* hexagonal ZrO in P6̄2m: DFT-r2SCAN net spin moment 0.00 Bohr magnetons per atom
* InTaS₃ in Pnma: DFT-HSE06 calculated E_g^dir 0.27 eV
* Ba₂Pt₂Au in Immm: DFT-r2SCAN logarithmic average phonon frequency ω_log in r2SCAN 6.7 meV, λ × mean-squared phonon energy 23 meV²
* PbIn₂O₄ in Pnma: r2SCAN+rVV10 (remark: with spin-orbit coupling) energy relative to competing phases 47 meV atom⁻¹
* Dy₆WO₁₂ in P2₁/c, temperature: 300: Boltzmann equation in PET-OMat, on a structure that the potential relaxed and DFT didn't coherence (tunnelling) conductivity normalised to total κ_L at 300 K (BTE, MLIP force constants) 51.09 %, four-phonon scattering fraction for heat-carrying phonons at 300 K (BTE, MLIP) 8.7 %, phonon MFP at 50% of cumulative κ_L at 300 K from the Boltzmann transport equation with an MLIP 8.6 nm, lattice contribution to the a-axis thermal conductivity at 300 K (MLFF + BTE) 1.11 W/mK, lattice thermal conductivity along the b axis at 300 K from the Boltzmann transport equation with a machine-learning potential 1.35 W/mK, lattice contribution to the c-axis thermal conductivity at 300 K from Boltzmann transport theory with a machine learning potential (MLP) 1.16 W/mK
* perovskite LaNiO₃ in R3̄c: DFT-r2SCAN a* minus b* in the CIE L*a*b* colour space -10
* Li₁₁NiV₃O₁₀F₅ in C2: r2SCAN+U mass per unit volume 3.56 g cm⁻³, energy relative to competing phases 39 meV atom⁻¹
* CoNiPt in P3112: DFT-r2SCAN net spin moment 1.02 Bohr magnetons per atom